Calculated properties

Formula; Space group; Case; Functional; Remark; Result
hydroxylated m-ZrO2(-111) with 2.3 terminal OH, 2.3 bridging OH and 2.3 H2O per nm²; -; "surface O atom (bonded to 3 Zr, and to Zn of the adsorbate; 1.9 Å below the adsorbate-free surface's top heavy atom) beside the adsorbed product of the step O-H* + ZnEt2 → O-ZnEt* + C2H6, θ = 0.75 nm⁻²"; PBEsol ΔSCF on r²SCAN+rVV10 geometries; "its lab check passed, but had no case like this; the product may have lower forms"; "O 1s core ionization energy (relative to the vacuum level of the surface with no adsorbate, calibrated using one experimental peak) 534.53 eV; ΔEB(O 1s) relative to the substrate line -0.12 eV"
alpha-Ge; -; P_Ge–C_Ge center, total spin moment of 1 μB in the 0 charge state and 0 μB in the -1 charge state; r2SCAN meta-GGA; "the pair isn't bound at some charges; from an extrapolated curve; such barriers missed their lab check, and real ones can be far lower"; classical hole-capture energy barrier from the crossing of the configuration-coordinate curves, initial charge -1 0.20 eV
w-AlN; -; Ti_Al–Ge_Al center, charge -1, spin 1/2, about Cs symmetry, nucleus: Al with 4 N at 1.86 to 1.90 Å, 3.32 Å from the atom with the most spin, mean of 2 alike; DD-PBE0 on HSE06 geometries; -; "e²qQ/h of ²⁷Al -2.65 MHz; spin-up minus spin-down electron count in the atom's Voronoi cell 0.005 electrons"
N_O defect near the interface between amorphous Al2O3 and the amorphous InGa3Zn2O8 beneath it; -; distance to interface 1 = 1.2 Å, in a-Al2O3, nearest neighbors 2 × Al, 1 × Ga; HSE06 hybrid DFT; "one site in one model; not converged with the cell's size; this method missed its lab check; includes rebonding"; mass-weighted displacement ΔQ between charge states +1 and 0 15.4 amu^½ Å
cubic Y2O3; Ia-3; Mn on Y's site, on the Y site with 6 O neighbours at a mean 2.28 Å, net spin 3 μB at charge +1 and 4 μB at charge 0; HSE06 hybrid DFT; -; "trap level Et − Ev (+/0) 1.92 eV; trap depth Ec − Et (+/0) 3.74 eV"
amorphous In-Ga-Zn oxide (In:Ga:Zn = 2:1:3); -; "Ga atom (bonded to 4 O; 3.15 Å from the defect) at an O vacancy holding one H (charge -1; as H on metal; the missing O was bonded to 2 In, 1 Ga and 1 Zn; nearest metals In at 2.0 Å, In at 2.2 Å, Zn at 2.5 Å, Ga at 3.0 Å and Zn at 3.1 Å)"; LAK on r²SCAN geometries; "such values missed their lab check; a learned potential made the glass; metals trap two of the electrons, and in HSE06 such forms are almost never as stable as charge +1"; gallium-71 quadrupolar coupling C_Q 19.0 MHz
bilayer of WSiGeN4 (N-Ge-N-W-N-Si-N from the bottom) on WSiGeN4 (N-Si-N-W-N-Ge-N from the bottom) in AbBcBbA AcCbCcA stacking; -; stacking listed bottom to top, anions in uppercase; HSE06-D3(BJ) on r²SCAN+rVV10 geometries; "not checked against measurements; sensitive to the layer spacing, which this method didn't relax"; energy relative to the AbBcBbA BaAcAaB stacking 120.64 meV per unit cell
pristine (10-10)-oriented slab of wurtzite-phase ZnO; -; "Si atom (in SiH3; bonded to 3 H, and to O of the surface) of reacted SiH4 (split into SiH3 (on O) and H (on Zn)), θ = 0.75 nm⁻²"; HSE06 ΔSCF on r²SCAN+rVV10 geometries; "not checked against measurements; other products may be lower"; silicon 2p3/2 core-electron binding energy shift (ΔCEBE) from Si bonded to 4 H in gaseous SiH4 -0.31 eV
gas-phase insertion pathway from TaF5 + SiHCl to Ta(SiHClF)F4; -; -; PBE0-D3(BJ)//ωB97X-D3(BJ); the same calculation in ωB97M-V missed its lab check on transition metals' reaction enthalpies; ΔH of reaction at 298 K -154.7 kJ mol⁻¹
amorphous In-Ga-Zn oxide (In:Ga:Zn = 1:3:6); -; "O atom (bonded to 2 In and 1 Ga; 1.69 Å from the defect) at interstitial H (charge -1; as a hydroxyl; nearest metals Ga at 2.5 Å, Zn at 2.7 Å, Ga at 2.8 Å, Zn at 2.9 Å and In at 2.9 Å)"; LAK on r²SCAN geometries; "such values missed their lab check; a learned potential made the glass; metals trap two of the electrons, and in HSE06 such forms are almost never as stable as charge +1; includes a lasting rearrangement of the glass"; oxygen-17 quadrupolar coupling C_Q 3.32 MHz
the reaction Co(CO)3(NO)* → Co(CO)3* + NO* on Co/Si-terminated CoSi2(110); -; -; RPBE//rev-vdW-DF2; "the saddle has no imaginary mode on a rigid slab; it probably has a faster way to split; the top lies below the separated reactants or products"; Ea,app (from the gas-phase reactant) -0.95 eV
aqueous conversion of [Cu(H2O2)(O2)(H2O)4]⁺ (octahedral, triplet, ligand bound by 1 O and 1 OH, protonated at O and coordinated O) to [Cu(H2O2)(O2)(H2O)3]⁺ (octahedral, singlet, ligand bound by 2 O and 1 OH, protonated at O and coordinated O); -; "balanced by liquid water; ligand, in any protonation state: peroxide"; r²SCAN-D4/SMD//B3LYP-D4 with no outer waters; "not checked against measurements; a ligand is largely a radical, so the oxidation state is only formal"; ΔG⦵ at 25 °C 62.6 kJ mol⁻¹
elementary step (CH3)2NNH2* → CH3N(CH2)NH2* + H* on PF3-covered Mo(110) with 3.6 preadsorbed PF3 per nm²; -; A = 1.12 nm²; harmonic transition-state theory on RPBE//rev-vdW-DF2; "any barrier to entering the layer is left out; may be too fast, as any rise to the separated fragments isn't counted"; log10 of the reactive uptake coefficient at 300 °C, excluding site blocking by the layer -5.5
the reaction CH3CH2OH* → CH2CH2OH* + H* on Ru(0001) precovered with 11.8 F per nm²; -; 1.02 nm² cell; RPBE//rev-vdW-DF2; not checked against measurements; ΔE of reaction with adsorbates at infinite separation 2.18 eV
Pbcn SnO2 (110) slab model (α-PbO2 prototype, 2 cation layers, no substrate); -; indexed with a = 4.7 Å, b = 5.7 Å, c = 5.2 Å, no adsorbates; one-shot HSE06 on r²SCAN+rVV10 orbitals and geometries; "this method missed its lab check; the k-mesh can miss a band edge"; depth of the bulk valence band maximum below the average of the two surface vacuum levels 8.94 eV
bimolecular gas-phase addition step GeH4 + OsO4 → OsO2(GeH3O)(OH); -; -; ωB97M-V//ωB97X-D3(BJ); not checked against measurements; ΔH‡(298 K) relative to separated reactants on the singlet surface 67.0 kJ mol⁻¹
the aqueous conversion of [Ta(HPO4)(H2PO4)(OH)3]⁻ (distorted octahedral, singlet, ligand bound by 3 phosphoryl O, protonated at phosphoryl O ×3) to [Ta(HPO4)(H2PO4)(OH)3(H2O)]⁻ (pentagonal bipyramidal, singlet, ligand bound by 3 phosphoryl O, protonated at phosphoryl O ×3); -; "balanced by liquid water; ligand, in any protonation state: phosphate"; PBE0-D3(BJ)/SMD//B3LYP-D4 with no outer waters; not checked against measurements; ΔG⦵ at 25 °C 23.2 kJ mol⁻¹
indium zinc oxide (amorphous, 2 In per 1 Zn); -; "H atom (neighbours In at 1.73 Å (which has 5 O), Zn at 1.82 Å (3 O), In at 2.11 Å (6 O); nearest O at 2.25 and 2.39 Å) at interstitial H (charge -1; as H on metal; nearest metals In at 1.7 Å, Zn at 1.8 Å, In at 2.1 Å, In at 3.3 Å and In at 3.4 Å)"; r2SCAN meta-GGA; "such values missed their lab check, which had only other elements; a learned potential made the glass; usually not the lowest form at this charge"; "²H NMR quadrupolar coupling parameter C_Q 0.062 MHz; asymmetry parameter η of the electric field gradient tensor 0.76"
2×2 Ga adatom structure of clean GaN(0001); -; "reaction SiH2Cl2(g) → SiH2Cl* + Cl* (dissociative adsorption; SiH2Cl goes to the Ga adatom and Cl to the Ga rest atom) at an adatom and the nearest rest atom (bare Ga and bare Ga), surface supercell of 1.05 nm²"; r²SCAN+rVV10; -; "transition-state Bader charge of the reacting Si atom 2.57 e; transition-state Bader charge of the reacting Cl atom -0.75 e"
AlAs; F-43m; Mn-on-Al substitution at the As-core perfect 60° dislocation, Burgers vector 1/2⟨110⟩, line along ⟨110⟩, glide plane (111), core structure: glide set, with a 5/7 ring and a single period, one defect per 16.1 Å of line; HSE06 on r²SCAN geometries; "not checked against measurements; includes the potential of a charged line, which depends on the cell"; +1/-1 charge-state transition energy at the dislocation core, referenced to the bulk valence band edge 1.06 eV
ring opening of adsorbed cyclo[CCCHCH(O)CH] to CHCCCHCHO* on Ir(100); -; -; harmonic transition-state theory on r²SCAN+rVV10//rev-vdW-DF2; the same calculation in rev-vdW-DF2 missed its lab check on barriers; "log10 kf(200 °C) in s⁻¹ 2.4; log10 kf(300 °C) in s⁻¹ 4.4; log10 kf(400 °C) in s⁻¹ 5.8; common logarithm of the rate constant of the back reaction in s⁻¹ at 300 °C -1.0"
gaseous GeMe2; -; name: dimethylgermanium; binary-encounter-Bethe (BEB) theory on G0W0 levels//ωB97X-D3(BJ); "not checked against measurements; a structure keeps a stray imaginary mode"; electron energy at the peak of the ionisation cross section 62 eV
N_O defect near the interface between amorphous HfO2 and the amorphous InGaZn4O7 beneath it; -; distance to interface 2 = 4.0 Å, in a-InGaZn4O7, nearest neighbors 1 × Ga, 2 × Zn; HSE06 hybrid DFT; "one site in one model; the glass itself may hold the carrier; not converged with the cell's size; this method missed its lab check"; "Et − Ev (0/-1), a-HfO2 2.13 eV; separation between the amorphous HfO2 conduction-band edge and the 0/-1 trap level, EC − Et 3.43 eV"
the aqueous cleavage of the Si-O bond of Si(OH)3-OSi(OH)3 (a cluster model of SiO2) by H3PO4; -; 1 further explicit water, etchant at 1 mol/L, associative path; PBE0-D3(BJ)/SMD//B3LYP-D4; this method missed its lab check; "ΔG‡ at 25 °C (maximum rise in G from the reactants or any prior minimum) 80.3 kJ mol⁻¹; log10(k_Eyring/s⁻¹) per bond at 25 °C with 1 mol/L etchant -1.3"
the reaction H2O* → OH* + H* on Rh(100); -; -; optB88-vdW//rev-vdW-DF2; the same calculation in rev-vdW-DF2 missed its lab check; "activation energy from the adsorbed reactant 0.66 eV; Ea,app (from the gas-phase reactant) 0.13 eV"
amorphous In-Ga-Zn oxide (In:Ga:Zn = 3:1:1); -; H on metal at interstitial H (charge -1); HSE06 on r²SCAN geometries; "such values missed their lab check, which had only other elements; a learned potential made the glass; some sites aren't minima in HSE06; some sites include a lasting rearrangement of the glass; most sites probably have a lower form"; "mean magnitude of the ²H quadrupolar coupling constant C_Q over 32 sites 0.055 MHz; ²H nuclear quadrupole coupling constant C_Q (absolute value, minimum over 32 sites) 0.028 MHz; largest absolute ²H quadrupole coupling constant C_Q among 32 sites 0.106 MHz; 1σ variation over 32 sites in the unsigned ²H NMR quadrupolar coupling C_Q 0.017 MHz; mean abs(C_Q) of ²H over 14 sites coordinated by 2 In 0.046 MHz; size of the quadrupole coupling C_Q of ²H, mean over the 4 sites where it's bonded to 1 In and 1 Ga 0.072 MHz"
fluorinated (001)-oriented m-HfO2 slab with 7.6 bridge-bonded F atoms per nm²; -; N atom (bonded to 2 C and Si, and to Hf of the surface) of intact adsorbed SiMe2(NMe2)2, θ = 0.95 nm⁻²; HSE06 ΔSCF on r²SCAN+rVV10 geometries; "its lab check passed, but had no case like this; one of several forms of this termination; the surface is metastable, as it has a lower form"; N 1s core ionization energy (relative to the vacuum level of the surface with no adsorbate, calibrated using one experimental peak) 404.70 eV
initially bare 4H-SiC(11-20) after adsorption of 0.9 O per nm²; -; cell area 1.07 nm²; r²SCAN+rVV10; "a rebuilt layer, which a real surface needn't reach; from a provisional projection; this coverage is unstable against its neighbours, or a lower structure was missed"; "average ICOHP of the O-Si bonds for added O coordinated to 2 Si -8.42 eV; mean ICOBI per O–Si bond, added O with 2 Si neighbors 0.72"
BCl3 on the P-dimer-terminated InP(100)-(2×2) surface with one H on each dimer; -; undissociated, 0.72 molecules/nm²; ωB97M-V//r²SCAN+rVV10; not checked against measurements; E_slab+ads − E_slab − E_ads,free -1.19 eV
decomposition of surface-bound CHCHCCHCH2CHC to surface-bound CCHCH2CHCCHC and hydrogen adatom on Pt(111); -; -; RPBE//rev-vdW-DF2; not checked against measurements; ΔE of reaction with adsorbates at infinite separation 0.31 eV
Si-N bond scission by aqueous H3PO4 in SiF3-N(SiH3)2 (a model cluster for Si3N4); -; microsolvated by 6 extra waters, 1 mol/L etchant, associative route; LC-ωPBE-D3(BJ)/SMD//B3LYP-D4; "this method missed its lab check; the change with temperature is unreliable; ωB97M-V's Si-N barriers are far below those from measured etch rates"; "log10(k_Eyring/s⁻¹) per bond at 80 °C with 1 mol/L etchant 6.5; log10(k_Eyring/s⁻¹) per bond at 160 °C with 1 mol/L etchant 5.6"
the gas-phase dissociative electron attachment e⁻ + S(OtBu)2 → S(OtBu) + OtBu⁻; -; -; PBE0-D3(BJ)//ωB97X-D3(BJ); not checked against measurements; thermochemical threshold at 0 K 0.97 eV